At the r²SCAN level, AuTaO$_{3}$ (C2/m, No. 12) shows a formation energy of -2.10 eV atom⁻¹.
At the r²SCAN level, the (010) surface of GeSeS (Cc) shows a surface energy of 0.55 J m-2.
According to HSE, Ca$_{2}$Cu$_{2}$OI$_{5}$ (C2/m, No. 12) has a calculated E$_{g}$^dir of 2.87 eV.
According to r²SCAN, CdZn$_{4}$S$_{5}$ (R3m, No. 160) (temperature: 300) has a r2SCAN BTE lattice thermal conductivity along c at room temperature of 8.35 W/m-K and a r2SCAN isotope effect P = (κ$_{pure}$ − κ$_{nat}$)/κ$_{nat}$ on the lattice thermal conductivity at room temperature of 5.4 %.
At the r²SCAN level, RhVO4 (Cmcm) shows a ρ of 5.02 g/cm^3, a decomposition energy (negative if stable) of -46 meV/atom and a cohesive energy of 5.42 eV atom⁻¹.
According to r²SCAN, manganese metavanadate (MnV$_{2}$O$_{6}$) (Pbcn, No. 60) has a ρ of 4.63 g/cm^3, a decomposition energy (negative if stable) of 11 meV/atom and a cohesive energy of 5.74 eV atom⁻¹.
According to HSE, spinel magnesium indium sulfide has a calculated E$_{g}$^dir of 2.75 eV.
According to r²SCAN+rVV10, TaNbO$_{2}$I$_{4}$ (P1, No. 1) has a calculated band gap of 1.03 eV.